First-principles data

| Formula | Symmetry | Theory | Magnetic moment per atom [μB per atom] |
|---|---|---|---|
| Fe5Ge | P-3m1 | r²SCAN | 2.14 |